First-principles data

r2SCAN+rVV10 run on Si(100)-(2×1), with one F on each dimer atom, N atom (in C5H5N; bonded to 2 C, and to Si of the surface) of reacted pyridine (inserted into a surface Si-Si bond), coverage 0.85 per nm² (remark: other products may be lower) finished: shortest N–C bond length = 1.39 Å, maximum N–C bond length = 1.47 Å, N(adsorbate)-Si(surface) bond distance = 1.74 Å, vertical distance above the highest heavy atom of the adsorbate-free surface = -0.1 Å
r²SCAN run on Cu substituting for Al at the metastable form of the coincidence interface of Al-terminated θ-CuAl2(001) with N-terminated WC-type TaN(0001), Γ = 1/1.08 nm⁻² (antisite atoms), 3:15 surface-cell registry, azimuthal rotation 15°, TaN strained 0.1% and -3.7% (remark: not checked against measurements; an idealized interface, with no sites tried inside the TaN; the clean interface may be only metastable; a lower structure may exist) finished: E_seg at the most stable segregation site, relative to a substitutional site in bulk CuAl2 (negative if bound) = -0.82 eV
transition-state theory on PBE0-D3(BJ) run on gas-phase reaction InMe2(NEtMe) → InMe2(NHMe) + C2H4 (remark: not checked against measurements) finished: log10 of the high-pressure-limit rate constant in s⁻¹ at 200 °C = -14.9, log10 of the high-pressure-limit rate constant in s⁻¹ at 300 °C = -9.9, log10 of the high-pressure-limit rate constant in s⁻¹ at 400 °C = -6.5
rev-vdW-DF2 run on Ta_Sc in Al3Sc(111) (Al/Sc-terminated, site depth 2.6 Å) finished: Ta height above the topmost atoms of the clean surface = -2.72 Å, off-centre displacement of the tantalum atom = 0.13 Å, d_min(Ta–Al) = 2.77 Å, Bader charge on Ta = -0.62 e, max. host atom displacement = 0.09 Å
PBEsol + dilute-defect thermodynamics run on titanium disilicide (Fddd), 0.2 at.% excess Si, axis setting a < b < c (remark: the same calculation in r2SCAN missed its lab check on diffusion in compounds) finished: Q_eff (E_f + Em) for diffusion via Si vacancies, ∥ a, 300 °C = 4.16 eV, Q_eff (E_f + Em) for diffusion via Ti vacancies, ∥ a, 300 °C = 4.48 eV, effective diffusion activation energy Ea at 300 °C, Si self-interstitial mechanism, a direction, sum of formation and migration energies = 1.59 eV, effective diffusion activation energy Ea at 300 °C, Ti self-interstitial mechanism, a direction, sum of formation and migration energies = 6.91 eV
PBEsol ΔSCF on r2SCAN geometries run on monoclinic HfO2(010) sandwiched between TiN(001) electrodes with an excess of 3.7 O atoms/nm², Hf atom (bonded to 5 O at 1.97 to 2.29 Å and 1 F at 2.10 Å; bonded to the added F; 3.0 Å into the monoclinic HfO2(010) from the electrode's outer plane) at interstitial F (2.6 Å into the monoclinic HfO2(010) from the electrode's outer plane) in a stack (remark: atoms' shifts narrowly missed their lab check; one small model of the interface; includes a wider rearrangement of the stack; the shift's zero is unsure by a few tenths of an eV; the frozen core made Hf's shifts 21% too large in test molecules) finished: hafnium 4f core-electron binding energy relative to its average between 3 and 5.5 Å from the metal in defect-free monoclinic HfO2(010) = -0.02 eV, initial-state part of the Hf 4f XPS chemical shift, measured from the mean line position 3–5.5 Å away from the metal in (010)-oriented monoclinic HfO2 with the defect absent = 0.02 eV, final-state contribution to the Hf 4f core-level shift relative to the average line 3 to 5.5 Å from the metal in defect-free monoclinic HfO2(010) = -0.04 eV
HSE06 ΔSCF on r2SCAN+rVV10 geometries run on bare amorphous InGaZnO4 substrate, C atom (bonded to 4 C) of intact adsorbed dicobalt hexacarbonyl tert-butylacetylene, coverage 0.86 × 10¹⁴ cm⁻² (remark: not checked against measurements; one small patch, and a learned potential made the glass) finished: core-level C 1s binding-energy shift (relative to C bonded to 4 C in gaseous CCTBA) = -0.18 eV
transition-state theory on r2SCAN+rVV10 run on amorphous Al2O3 with 7.2 OH/nm², MoOCl4 adsorbed on a full inhibitor layer of acetylacetone (enol) (bound by Hacac + OH* → C5H7O2* + H2O; 3.6 per nm²), less one molecule per cell,, A = 1.11 nm² per cell (remark: not checked against measurements; a better pose may have been missed; one patch of a glass that a learned potential made; the slab has a lower form; with estimated vibrations) finished: Arrhenius Ea for molecular desorption at 400 °C = 0.61 eV, log10(A_des / s⁻¹) for molecular desorption at 400 °C = 16.6, log10 of the molecular desorption rate constant in s⁻¹ at 250 °C = 10.7, log10 of the molecular desorption rate constant in s⁻¹ at 400 °C = 12.0, log10 of the molecular desorption rate constant in s⁻¹ at 550 °C = 12.8
rev-vdW-DF2 run on CH3CH2NHCH3 on Ni-terminated δ-Ni2Si(100), indexed with b < a < c (remark: this method missed its lab check) finished: adsorption energy, with more negative values meaning stronger binding = -1.56 eV, E_f [CH4(g)/NH3(g)/H2(g) reference] = 0.88 eV
ωB97M-V//ωB97X-D3(BJ) run on the gas-phase dissociation SbH2(OiPr)⁻ → SbH(OiPr) + H⁻ (remark: not checked against measurements) finished: 0 K dissociation energy = 2.04 eV
r2SCAN+rVV10 run on short-circuited W(110)/Hf0.5Zr0.5O2(001)/W(110) capacitor with a polar Pca2_1 film, bcc tungsten constrained to the film's in-plane cell, ordered alloy 8 cationic layers thick, one domain, sharp interfaces, 1/2 surplus hydrogen per outer-layer cation on the top-electrode side, polarization defined against cubic fluorite and pointing to that side (remark: the same calculation in HSE06 missed its lab check) finished: electron injection barrier at the electrode from which the polarization points away = 1.60 eV, Schottky barrier for electrons ΦBn (P toward the contact) = 1.76 eV, hole barrier height for polarization directed away from the interface = 3.02 eV, hole barrier height for polarization directed toward the interface = 2.86 eV
ωB97M-V/C-PCM//B3LYP-D4 run on water attack facilitated by H2SO4(aq) on the SiN_x model cluster Si(NH2)2(OH)-NHSiH3 with rupture of the Si–N bond, microsolvated by 3 additional H2O, c(preassociated etchant) = 1 mol/L, associative path (remark: this method missed its lab check) finished: ΔG(separated reactants → reactant complex) at 25 °C = -25.0 kJ/mol, Gibbs free energy of the first transition state (Si-O bond formation) relative to the separated reactants at 25 °C = -22.4 kJ/mol, relative free energy ΔG of the adduct IM1 at 25 °C (separated reactants taken as zero) = -47.8 kJ/mol, ΔG(separated reactants → adduct Int2) at 25 °C = -87.0 kJ/mol, Gibbs energy ΔG of transition state 3 (hydrogen transfer step) with respect to infinitely separated reactants at 25 °C = -41.8 kJ/mol, Int3 adduct free energy vs. free reactants (25 °C) = -64.1 kJ/mol
r2SCAN+rVV10 run on tantalum adatom on ruthenium (0001) (remark: this method missed its lab check on barriers) finished: lowest-barrier direction's hop activation energy = 0.550 eV
rev-vdW-DF2 run on CH on Si-terminated CoSi2(111) (remark: this method missed its lab check) finished: formation energy relative to CH4(g) and H2(g) = 1.89 eV
HSE06 on r2SCAN geometries run on amorphous In-Zn-O with In:Zn = 1:3, In atom (bonded to 6 O; 3.59 Å from the defect) at interstitial H (charge -1; as H on metal; nearest metals Zn at 1.6 Å, Zn at 1.8 Å, In at 2.2 Å, Zn at 2.6 Å and Zn at 3.4 Å) (remark: such values missed their lab check, which had only other elements; a learned potential made the glass; usually not the lowest form at this charge; includes a lasting rearrangement of the glass) finished: ¹¹⁵In quadrupolar coupling constant C_Q = 132 MHz
ωB97M-V//ωB97X-D3(BJ) run on reaction SiHFI2(g) → SiHFI(g) + I(g) (remark: not checked against measurements) finished: BDE(0 K) = 3.14 eV
optB88-vdW//rev-vdW-DF2 run on atomic H adsorbed on Al-terminated θ-CuAl2(001) precovered with 10.9 F per nm², 1.46 nm² cell (remark: the same calculation in rev-vdW-DF2 missed its lab check on clean surfaces; the surface itself rearranges; the layer has a lower arrangement that the search missed; the search may have missed a lower arrangement of the layer; may include a further rebuilding of the surface) finished: formation energy referenced to gas-phase H2 = -0.13 eV, change in adsorbate binding energy from the clean surface (positive = weakened, negative = strengthened) = 0.01 eV
r2SCAN+rVV10 run on amorphous HfO2 with 6.7 OH per nm², reaction HfCl4 → HfCl3* + Cl* at a full inhibitor layer of 2,2,6,6-tetramethyl-3,5-heptanedione (enol) (bound by Hthd + OH* → C11H19O2* + H2O; 1.7 per nm²), less one molecule per cell,, 1.19 nm² cell (remark: one patch of a glass that a learned potential made) finished: reacting Hf···O separation at the transition state = 3.06 Å, shorter forming-or-breaking Cl-Hf distance at the TS = 2.49 Å, longer reacting Cl-Hf distance at the transition state = 4.54 Å
r2SCAN+rVV10 run on one Co atom on free-standing pristine monolayer 1H-WSe2, at the transition state for passing through finished: deformation energy, E_def, of the 2D sheet = 3.25 eV
r²SCAN run on amorphous 1:1:4 indium-gallium-zinc oxide, O atom (bonded to 4 Zn at 1.99 to 2.09 Å), pristine structure from quench run 1 (remark: such values missed their lab check; a learned potential made the glass; the sign means little, as η is near 1) finished: ¹⁷O C_Q = -2.02 MHz, asymmetry parameter η of the electric field gradient tensor = 0.98
a collision-limit estimate on r2SCAN-D4//PBE0-D3(BJ) run on gas-phase reaction AlMeF2 → AlMeF + F (remark: not checked against measurements) finished: log10 k∞ (s⁻¹), upper bound, 200 °C = -53.7, log10 k∞ (s⁻¹), upper bound, 300 °C = -41.3, log10 k∞ (s⁻¹), upper bound, 400 °C = -32.5
HSE06-D3(BJ)//r2SCAN+rVV10 run on hydroxylated bixbyite In2O3(111) surface with a bridging OH density of 3.4 nm⁻², reaction O-H* + Hf(NEtMe)4 → O-Hf(NEtMe)3* + HNEtMe (first ligand exchange), A = 1.78 nm² per surface cell (remark: r2SCAN+rVV10 missed its lab check on barriers; a barrierless path may exist) finished: activation energy from the adsorbed state = 0.16 eV, transition-state energy relative to the separated reactants = -1.97 eV, ΔE‡_rev (adsorbed products) = 0.23 eV, ΔE‡_overall, largest rise from any state to a subsequent one, desorption step included = 1.15 eV
HSE06 run on diamond-cubic Ge (Fd-3m), Ga on Ge's site, charge -1 finished: Ga self-force constant (same in all directions) = 10.5 eV/Å²
ωB97M-V//ωB97X-D3(BJ) run on gas-phase ion-pair formation e⁻ + Rh(NMe2)2 → Rh(NMe2)⁺ + NMe2⁻ + e⁻ (remark: not checked against measurements; a ground state's spin is unsure) finished: thermodynamic energy threshold E_thr at 0 K = 8.77 eV